First-principles data

OFR2 predicts that a Bi atom occupying a Sn lattice site in Sn₂Rh (#225) (1 in 16) (remark: doubtful: it includes the strain energy of another functional's geometry) has a substitution energy of 0.47 eV. BEEF-vdW predicts that the (010) facet of AlNb₅ (#65) (13.6 Å film) has a work function of 4.88 eV. GGA-PBEsol gives a Sb atom occupying a Cd lattice site in ordered Mg₀.₅Cd₀.₂₅Zn₀.₂₅Te (#121) (1 in 4) (remark: doubtful) a net spin moment of the cell of 0.250 μB and a largest spin moment on one atom of 0.076 μB. r²SCAN gives a P atom occupying an O lattice site (next to 2 Ca and 4 Sr) in ordered Sr₀.₅Ca₀.₅O (#123) (1 in 16) (remark: doubtful) a largest spin moment on one atom of 0.561 μB. HSE predicts that the (10-10) surface of Sc2Zn3Al (P63/mmc) (4.5 Å film) has a computed band gap of 0.00 eV. r2SCAN+D3(BJ) gives a free-standing 2D crystal of ZrSHBr (#160) (4 layers) (remark: doubtful) an ionization energy of 6.99 eV. HSE predicts that VW5Mo6 (Immm) (remark: doubtful: it includes the strain energy of another functional's geometry) has a formation energy of -0.06 eV per atom. GGA-PBEsol gives As substituting for S in Li2PbSnS2Se2 (C2) (1 in 8) a net spin moment of the cell of 1 μB and a largest spin moment on one atom of 0.328 μB. GGA-PBEsol gives Co₃Ir₃Ru (#176) a lattice constant a of 6.921 Å and a lattice constant c of 4.187 Å. HSE gives FeCs₂F₄ (#139) a largest spin moment on one atom of 3.577 μB. DD-RSH-CAM gives a Sb atom occupying a Te lattice site (site 3 of 4) in Cd₆SSeTe₄ (#156) (1 in 12) (remark: doubtful) a computed widest gap near the Fermi level of 0.623 eV, a net spin moment of the cell of 0.000 μB and a largest spin moment on one atom of 0.000 μB. GGA-PBEsol gives a Ga atom occupying a Mg lattice site in rock-salt magnesium oxide (12.5% Ga) (remark: doubtful) a net spin moment of the cell of 0.140 μB and a largest spin moment on one atom of 0.032 μB.